Within r2SCAN+rVV10, AgCuMgSiTe4 in I-4 is found to have a lattice thermal conductivity in its best direction at 300 K by the Boltzmann equation in r2SCAN of 2.48 W/(m K).
Ho6WO12 in R-3 was studied in r²SCAN, where its lattice thermal conductivity in its best direction at 300 K by the Boltzmann equation in r2SCAN equals 5.10 W/(m K).
Within r²SCAN, Zn3Ga2Se6 in R3 is found to have a lattice thermal conductivity in its best direction at 300 K by the Boltzmann equation in r2SCAN of 6.78 W/(m K).
Within r²SCAN, 27R-SiC is found to have a lattice thermal conductivity in its best direction at 300 K by the Boltzmann equation in r2SCAN of 398.34 W/(m K).
MgZnTe2 in I-42d (temperature: 300) was studied in r2SCAN+rVV10, where its lattice thermal conductivity in its best direction at 300 K by the Boltzmann equation in r2SCAN equals 11.84 W/(m K), its mean lattice thermal conductivity with one isotope of each element at 300 K by the Boltzmann equation in r2SCAN equals 12.06 W/(m K), its share of the heat-carrying phonons' scattering that is by four-phonon collisions at 300 K by the Boltzmann equation in r2SCAN equals 19.7 %, its free path beyond which half of the heat is carried at 300 K by the Boltzmann equation in r2SCAN equals 351.5 nm, its lattice thermal conductivity along a at 300 K by the Boltzmann equation in r2SCAN equals 11.63 W/(m K) and its lattice thermal conductivity along b at 300 K by the Boltzmann equation in r2SCAN equals 11.63 W/(m K).
Within r²SCAN, MgAl2GeN4 in Pmn2_1 (temperature: 300) is found to have a lattice thermal conductivity in its best direction at 300 K by the Boltzmann equation in r2SCAN of 94.17 W/(m K), a mean lattice thermal conductivity with one isotope of each element at 300 K by the Boltzmann equation in r2SCAN of 98.87 W/(m K), a share of the heat-carrying phonons' scattering that is by four-phonon collisions at 300 K by the Boltzmann equation in r2SCAN of 1.6 %, a free path beyond which half of the heat is carried at 300 K by the Boltzmann equation in r2SCAN of 355.6 nm, a lattice thermal conductivity along a at 300 K by the Boltzmann equation in r2SCAN of 94.17 W/(m K) and a lattice thermal conductivity along b at 300 K by the Boltzmann equation in r2SCAN of 82.98 W/(m K).
Within r²SCAN, SrZn2O3 in Cmc21 (temperature: 300) is found to have a lattice thermal conductivity in its best direction at 300 K by the Boltzmann equation in r2SCAN of 5.28 W/(m K), a mean lattice thermal conductivity with one isotope of each element at 300 K by the Boltzmann equation in r2SCAN of 4.50 W/(m K), a share of the heat-carrying phonons' scattering that is by four-phonon collisions at 300 K by the Boltzmann equation in r2SCAN of 9.3 %, a free path beyond which half of the heat is carried at 300 K by the Boltzmann equation in r2SCAN of 15.9 nm, a lattice thermal conductivity along a at 300 K by the Boltzmann equation in r2SCAN of 3.50 W/(m K) and a lattice thermal conductivity along b at 300 K by the Boltzmann equation in r2SCAN of 4.55 W/(m K).
Within r²SCAN, Ca2AsI in R-3m is found to have a lattice thermal conductivity in its best direction at 300 K by the Boltzmann equation in r2SCAN of 2.57 W/(m K) and a rise in the lattice thermal conductivity in r2SCAN at 300 K with one isotope of each element of 0.47 %.
Within r²SCAN, Na2UTeO7 in Ama2 is found to have a lattice thermal conductivity in its best direction at 300 K by the Boltzmann equation in r2SCAN of 1.79 W/(m K).
Within r²SCAN, Ba2SiSe4 in P2_1/m is found to have a lattice thermal conductivity in its best direction at 300 K by the Boltzmann equation in r2SCAN of 0.65 W/(m K).
Ba2YInSe5 in Cmc2_1 was studied in r²SCAN, where its lattice thermal conductivity in its best direction at 300 K by the Boltzmann equation in r2SCAN equals 2.60 W/(m K).
YNiSb in F-43m was studied in r2SCAN+rVV10, where its lattice thermal conductivity in its best direction at 300 K by the Boltzmann equation in r2SCAN equals 9.77 W/(m K).
Within r²SCAN, Bi2Mg4O9 in P-3c1 is found to have a lattice thermal conductivity in its best direction at 300 K by the Boltzmann equation in r2SCAN of 9.13 W/(m K).
Sr3(BO3)P in P6_3/mmc was studied in r²SCAN, where its lattice thermal conductivity in its best direction at 300 K by the Boltzmann equation in r2SCAN equals 3.06 W/(m K).
Within r2SCAN+rVV10, Rb2Sn2O3 in I2_13 is found to have a lattice thermal conductivity in its best direction at 300 K by the Boltzmann equation in r2SCAN of 1.35 W/(m K).
GaGeSe in R-3m was studied in r2SCAN+rVV10, where its lattice thermal conductivity in its best direction at 300 K by the Boltzmann equation in r2SCAN equals 19.70 W/(m K).
Within r²SCAN, SrZnOS in P6_3mc is found to have a lattice thermal conductivity in its best direction at 300 K by the Boltzmann equation in r2SCAN of 6.15 W/(m K).
Within r²SCAN, Ca2AlPN4 in P2_1/m is found to have a lattice thermal conductivity in its best direction at 300 K by the Boltzmann equation in r2SCAN of 16.70 W/(m K).
Within r2SCAN+rVV10, chalcopyrite BeSnAs2 in I-42d is found to have a lattice thermal conductivity in its best direction at 300 K by the Boltzmann equation in r2SCAN of 26.31 W/(m K).
Within r²SCAN, Ba2VN3 in Cmce is found to have a lattice thermal conductivity in its best direction at 300 K by the Boltzmann equation in r2SCAN of 2.94 W/(m K).
Within r2SCAN+rVV10, ZnInAsSe in Pmn2_1 (temperature: 300) is found to have a lattice thermal conductivity in its best direction at 300 K by the Boltzmann equation in r2SCAN of 10.46 W/(m K), a mean lattice thermal conductivity with one isotope of each element at 300 K by the Boltzmann equation in r2SCAN of 10.27 W/(m K), a share of the heat-carrying phonons' scattering that is by four-phonon collisions at 300 K by the Boltzmann equation in r2SCAN of 14.1 %, a free path beyond which half of the heat is carried at 300 K by the Boltzmann equation in r2SCAN of 161.2 nm, a lattice thermal conductivity along a at 300 K by the Boltzmann equation in r2SCAN of 10.46 W/(m K) and a lattice thermal conductivity along b at 300 K by the Boltzmann equation in r2SCAN of 10.36 W/(m K).
Within r²SCAN, LaAgO2 in R-3m is found to have a lattice thermal conductivity in its best direction at 300 K by the Boltzmann equation in r2SCAN of 9.24 W/(m K).
fluorite-type RaF2 was studied in r²SCAN, where its lattice thermal conductivity in its best direction at 300 K by the Boltzmann equation in r2SCAN equals 8.64 W/(m K) and its rise in the lattice thermal conductivity in r2SCAN at 300 K with one isotope of each element equals 0 %.
Within r²SCAN, Ag2GaAlO4 in C2/m (temperature: 300) is found to have a lattice thermal conductivity in its best direction at 300 K by the Boltzmann equation in r2SCAN of 31.81 W/(m K), a mean lattice thermal conductivity with one isotope of each element at 300 K by the Boltzmann equation in r2SCAN of 24.50 W/(m K), a share of the heat-carrying phonons' scattering that is by four-phonon collisions at 300 K by the Boltzmann equation in r2SCAN of 16.6 %, a free path beyond which half of the heat is carried at 300 K by the Boltzmann equation in r2SCAN of 56.4 nm, a lattice thermal conductivity along a at 300 K by the Boltzmann equation in r2SCAN of 31.11 W/(m K) and a lattice thermal conductivity along b at 300 K by the Boltzmann equation in r2SCAN of 23.19 W/(m K).
monoclinic HfO2 in P2_1/c was studied in r²SCAN, where its lattice thermal conductivity in its best direction at 300 K by the Boltzmann equation in r2SCAN equals 13.83 W/(m K).
Within r²SCAN, MgZn3Te4 in P-43m is found to have a lattice thermal conductivity in its best direction at 300 K by the Boltzmann equation in r2SCAN of 11.94 W/(m K).
Mg5SeS4 in I4/mmm was studied in r2SCAN+rVV10, where its lattice thermal conductivity in its best direction at 300 K by the Boltzmann equation in r2SCAN equals 9.73 W/(m K).
Within r²SCAN, Mg2ZnBN3 in P6_3/mmc is found to have a lattice thermal conductivity in its best direction at 300 K by the Boltzmann equation in r2SCAN of 38.42 W/(m K).
Within r²SCAN, BaHCl in P4/nmm is found to have a lattice thermal conductivity in its best direction at 300 K by the Boltzmann equation in r2SCAN of 4.12 W/(m K).
Mg5CdS6 in C2/m was studied in r²SCAN, where its lattice thermal conductivity in its best direction at 300 K by the Boltzmann equation in r2SCAN equals 4.80 W/(m K).
Within r2SCAN+rVV10, Sr2Ca2As2O in I4/mmm is found to have a lattice thermal conductivity in its best direction at 300 K by the Boltzmann equation in r2SCAN of 4.70 W/(m K).
NaBO2 in R-3c (temperature: 300) was studied in r²SCAN, where its lattice thermal conductivity in its best direction at 300 K by the Boltzmann equation in r2SCAN equals 1.29 W/(m K), its mean lattice thermal conductivity with one isotope of each element at 300 K by the Boltzmann equation in r2SCAN equals 1.30 W/(m K), its share of the heat-carrying phonons' scattering that is by four-phonon collisions at 300 K by the Boltzmann equation in r2SCAN equals 22.2 %, its free path beyond which half of the heat is carried at 300 K by the Boltzmann equation in r2SCAN equals 4.0 nm, its lattice thermal conductivity along a at 300 K by the Boltzmann equation in r2SCAN equals 1.29 W/(m K) and its lattice thermal conductivity along b at 300 K by the Boltzmann equation in r2SCAN equals 1.29 W/(m K).